When VC (Immm) is calculated with DFT-PBEsol, the electronic density of states near the Fermi level (within about 0.4 eV) is 0.542 states/eV per atom, the unscreened plasma energy averaged over polarisation directions is 6.236 eV and the direction-averaged ρλ is 6.329 10⁻¹⁶ Ω m². When InAl2N2As (I-4m2) is calculated with DFT-r2SCAN, the electronic density of states near the Fermi level (within about 0.4 eV) is 0.118 states/eV per atom. We ran DFT (LDA) on neutral interstitial O in tantalum molybdenum sulfide TaMo3S8 (Pmm2) (supercell of 24 atoms) and found that its electronic density of states near the Fermi level (within about 0.4 eV) is 0.220 states/eV per atom. We ran DFT-r2SCAN on a Ge dopant on a Si site in ZrCuSiAs (P4/nmm) (doped with 25% germanium, biaxially strained by +2% in the ordered crystal's own (001) plane) and found that its electronic density of states near the Fermi level (within about 0.4 eV) is 0.182 states/eV per atom. We ran DFT-r2SCAN on the tantalum tungsten oxide TaWO4 (P-6m2) (remark: doubtful) and found that its electronic density of states near the Fermi level (within about 0.4 eV) is 0.340 states/eV per atom. When a neutral vacancy on the S sublattice (next to 3 W) in niobium tungsten sulfide NbWS4 (P-6m2) (supercell of 24 atoms) is calculated with revPBE, the electronic density of states near the Fermi level (within about 0.4 eV) is 0.419 states/eV per atom. When a neutral vacancy on the P sublattice in cesium manganese phosphide CsMn2P2 (I4/mmm) (supercell of 25 atoms) is calculated with DFT-r2SCAN, the electronic density of states near the Fermi level (within about 0.4 eV) is 0.534 states/eV per atom, the degree of spin polarisation around E_F is -35.54 %, the net magnetic moment of the simulation cell (spin only) is 22.75 Bohr magnetons and the maximum atom-resolved spin moment is 2.714 Bohr magnetons. When an O dopant on a N site (site 1 of 3) in tungsten molybdenum nitride W4MoN5 (P-6m2) (site fraction 1/20) is calculated with DFT-r2SCAN (remark: doubtful: the cells may differ in a second way, such as a distortion that only some of them made, so their differences needn't come from the stated change), the electronic density of states near the Fermi level (within about 0.4 eV) is 0.476 states/eV per atom.